rutile-phase TiO2, (110) film at -1% biaxial strain, space group Imma, the ideal rutile cell's axes a ≤ b by DFT-PBEsol (remark: the same calculation in PBEsol on the r2SCAN+rVV10 structure missed its lab check) -> ion-clamped dielectric constant in the a direction 7.16, optical dielectric constant along the b axis 7.16, optical dielectric constant along the c axis 8.64
the gas-phase dissociation SbHF2 → SbF2 + H by CCSD(T)//ωB97X-D3(BJ) (remark: not checked against measurements) -> bond cleavage energy at 0 K 2.72 eV
fcc Cu(100) under a thin melt-quenched SiO2 layer deposited with about 4 extra O atoms per nm², 42 atoms/nm² layer, averaged over 2 samples, 102 Å² surface cell by PBEsol + Boltzmann transport (remark: the same calculation in r2SCAN missed its lab check; a learned potential made the layer) -> non-specularity 1 − p of electron scattering (0 if specular) 0.469, (ρ − ρ_bulk)·d per surface of a thick film 5.38 μΩ cm nm
amorphous oxide with a metal composition of In:Ga:Zn = 10:1:1, In atom (bonded to 5 O at 2.07 to 2.21 Å), no defects, quench #1 by LAK on r²SCAN geometries (remark: such values missed their lab check, which had only other elements; a learned potential made the glass; the sign means little, as η is near 1) -> indium-115 quadrupolar coupling C_Q 195 MHz
amorphous oxide with a metal composition of In:Ga:Zn = 4:2:3, In atom (bonded to 6 O; 3.00 Å from the defect) at interstitial H (charge -1; as a hydroxyl; nearest metals In at 2.3 Å, Zn at 2.5 Å, In at 2.6 Å, Zn at 2.8 Å and In at 2.9 Å) by DFT (r2SCAN) (remark: not checked against measurements; a learned potential made the glass; metals trap two of the electrons, and in HSE06 such forms are almost never as stable as charge +1; includes a lasting rearrangement of the glass; without the cell's charged background, about 0.2 eV higher per unit of positive charge; with the core hole its sign may differ) -> initial-state chemical shift of the In 1s binding energy from its mean in the defect-free film 0.03 eV, initial-state In 1s core-level binding energy shift relative to the same atom in the defect-free structure 0.26 eV
a-Al2O3 with an OH site density of 7.2 sites/nm², Mo(CO)6 adsorbed on a full inhibitor layer of benzenethiol (bound by PhSH + OH* → C6H5S* + H2O; 2.7 per nm²), less one molecule per cell,, 1.11 nm² surface unit cell by transition-state theory on r²SCAN+rVV10 (remark: not checked against measurements; a better pose may have been missed; one patch of a glass that a learned potential made; the slab has a lower form; with estimated vibrations) -> molecular desorption activation energy from the local Arrhenius slope at 250 °C 0.67 eV, log10 of the prefactor of molecular desorption in s⁻¹ at 250 °C 17.6, log10(k_des/s⁻¹) for molecular desorption at 150 °C 9.6, log10(k_des/s⁻¹) for molecular desorption at 250 °C 11.2, log10(k_des/s⁻¹) for molecular desorption at 350 °C 12.2
a-SiO2 with an OH site density of 4.1 sites/nm², reaction O-[C2H6ClSi]* + MoO2Cl2 → O-MoOCl2(O[C2H6ClSi])* at a full inhibitor layer of dichlorodimethylsilane (bound by SiMe2Cl2 + H* → SiC2H6Cl* + HCl; 2.8 per nm²), less one molecule per cell,, 1.45 nm² surface unit cell by HSE06-D3(BJ)//r²SCAN+rVV10 (remark: not checked against measurements; an unconfirmed saddle; one patch of a glass that a learned potential made; the slab has a lower form) -> transition-state energy relative to the separated reactants 1.30 eV, ΔE‡ (from the adsorbed state) 2.11 eV
the gas-phase reaction [WEt5]2 → 2 WEt5 by ωB97M(2)//PBE0-D3(BJ) (remark: not checked against measurements; a ground state's spin is unsure; the dimer is a loose pair) -> enthalpy of dissociation at 298 K 25.7 kJ/mol
Sr-doped polar orthorhombic HfO2 (Pca2₁) with Sr on 3.12% of cation sites and charge-compensating vacancies on 1.56% of O sites, Hf31SrO63 SQS supercell, one configuration, matched to the polar phase's (001) plane at 0% biaxial strain, own lowest-energy orientation by DFT (r2SCAN) (remark: not checked against measurements) -> theoretical bandgap energy (counting any defect levels) 4.2 eV
gas-phase reaction of RhCl(CO) with H2 giving the oxidative-addition product RhH2Cl(CO) by CCSD(T)//ωB97X-D3(BJ) (remark: the same calculation in ωB97M-V missed its lab check on transition metals' reaction enthalpies) -> enthalpy change of the reaction at 298 K -134.4 kJ/mol
an adlayer of CHC on Si-terminated C49-TiSi2(021) (axes a < c < b), 1.36 nm² cell by rev-vdW-DF2 (remark: not checked against measurements) -> mean reaction energy per adsorbate for forming the adlayer from CH4(g) and H2(g), at 0.7 nm⁻² 2.59 eV, mean reaction energy per adsorbate for forming the adlayer from CH4(g) and H2(g), at 3.7 nm⁻² 2.63 eV
N_O in a-Ga2O3, at an O site with original Ga–O bond lengths of 1.86, 1.89 and 1.96 Å by HSE06 (relaxed in HSE06) (remark: a learned potential made the glass; not checked against measurements, and a related check on crystals missed; one site in one model) -> U_eff 0.35 eV
amorphous oxide with a metal composition of In:Ga:Zn = 3:1:1, In atom (bonded to 4 O and 1 H; to 5 O without the defect; 2.14 Å from the defect) at interstitial H (charge -1; as H on metal; nearest metals In at 1.7 Å, In at 2.1 Å, In at 3.1 Å, In at 3.5 Å and Ga at 4.0 Å) by DFT (r2SCAN) (remark: such values missed their lab check, which had only other elements; a learned potential made the glass; usually not the lowest form at this charge; includes a lasting rearrangement of the glass) -> indium-115 quadrupolar coupling C_Q 213 MHz, EFG tensor asymmetry 0.46
Mo at the Rh(111)/TiN(111) coincidence interface with Ti-terminated TiN, area per solute 1.00 nm², supercell with 16:13 surface cells, rotation angle 13.9°, in-plane strains in TiN of -0.4% and -0.4% by RPBE (remark: the same calculation in r2SCAN missed its lab check; an idealized interface, with no sites tried inside the TiN; the conductor would break within itself first) -> Rice-Wang embrittlement energy per solute atom, signed negative for embrittlers and positive for cohesion enhancers, solute ending up on the TiN fracture surface 2.63 eV
the reaction CHCHCHCCH* → CHCHCH* + CHC* on Hf/N-terminated HfN(100) by RPBE//rev-vdW-DF2 (remark: not checked against measurements; the program warned about an electronic state) -> reaction energy with each species adsorbed separately 0.47 eV
amorphous WO3 with 4.1 OH per nm² (a model of tungsten's native oxide) versus methylated amorphous SiO2 (a model of SiOCH), with 2.8 Si-CH3 and 1.4 OH per nm², initial uptake of bis(ethylcyclopentadienyl)ruthenium after the inhibitor bis(dimethylamino)dimethylsilane (100 Pa; a full layer wherever it stays), precursor supplied at 10 Pa by transition-state theory on optB88-vdW//r²SCAN+rVV10 (no better than guessing on published processes) (remark: r2SCAN+rVV10 missed its lab check on sticking probabilities; first steps on ideal surfaces, not a film's selectivity; one patch of a glass that a learned potential made; the slab may have a lower form; this approach missed its lab check on selectivity; uptake on SiOCH may be too high; uptake on oxidised W may be too low) -> decimal log of the ratio of uptake rates on oxidized W and on SiOCH at 150 °C -26.2, decimal log of the ratio of uptake rates on oxidized W and on SiOCH at 250 °C -22.2, decimal log of the ratio of uptake rates on oxidized W and on SiOCH at 350 °C -19.4
inverse spinel Zn2SnO4 [P4122, tetragonal], yttrium dopant on a zinc site, Wyckoff position 4c, coordinated by 4 O at an average distance of 1.99 Å by HSE06 + a hydrogenic model with r²SCAN's band mass (remark: the host's gap may be too narrow; this method missed its lab check) -> ε(+1/0) − E_v 3.30 eV, E_c − ε(+1/0) 0.03 eV
(CH3)3CNH2 adsorbed on the Ir(111) surface by rev-vdW-DF2 -> ΔZPE_ads 0.05 eV, q_ads (Bader) 0.22 e, work function change upon adsorption at one adsorbate per 1.03 nm² -1.42 eV, harmonic ν_max of the adsorbate 3331 cm⁻¹
interstitial hydrogen in amorphous InGaZnO4, model 7 (168 atoms/cell) by r²SCAN + transition-state theory (remark: a learned potential made the glass; the activation energy is too high, to judge by measurements) -> effective activation energy of defect diffusion, charge state +1, 100 to 400 °C 1.15 eV, log₁₀(D₀ / cm² s⁻¹) for charge state +1, 100–400 °C -2.1
the gas-phase dissociative ionization e⁻ + MoO2F2 → MoO2F + F⁺ + 2 e⁻ by CCSD(T)//ωB97X-D3(BJ) (remark: not checked against measurements; some of this molecule's thresholds have a large triples correction) -> thermochemical onset at 0 K 22.92 eV
the gas-phase dissociative electron attachment e⁻ + GeCl2I2 → GeClI2⁻ + Cl by PBE0-D3(BJ)//ωB97X-D3(BJ) (remark: not checked against measurements) -> thermochemical onset at 0 K -0.18 eV
beta-Si3N4, antisite nitrogen on the silicon sublattice, N↑ − N↓ equivalent to 1 μB at q = -2 and 0 μB at q = -3 by hybrid DFT (HSE06) -> ε(−2/−3) − E_v 3.88 eV, E_c − ε(−2/−3) 1.89 eV
reaction Ru(acac)2(CO)2(g) + 25 O3(g) → Ru(s) + 12 CO2(g) + 25 O2(g) + 7 H2O(g), acac: acetylacetonate by ωB97M-V with measured sublimation enthalpies (remark: this method missed its lab check) -> ΔH_298K for the reaction -101.43 eV
aqueous cleavage of the Si-Si bond of SiH-Si under the dimer of a nine-atom cage cut from Si(100) and capped with H (a cluster model of silicon) by HF, adduct-free direct pathway, 1 M etchant, 3 added explicit waters by ωB97M-V/C-PCM//B3LYP-D4 (remark: this method missed its lab check; no saddle was found, so a constrained structure stands in for it) -> Gibbs energy of the first transition state relative to the separated reactants (Si-F forms, Si-Si breaks and 2 H transfers, 25 °C) 130.3 kJ/mol